Compound, Space group, Functional, Remark, Result
orthorhombic Ga₂In₃As₃Sb₂, "Imm2, No. 44", PET-MAD-S 1.6 (machine-learned potential), -, min. optical phonon freq. at Γ (imag. as negative) 35.47 1/cm
orthorhombic InAl₃P₂Bi₂, "Cmm2, No. 35", PBEsol, without LO-TO splitting, top zone-centre optical mode 367 1/cm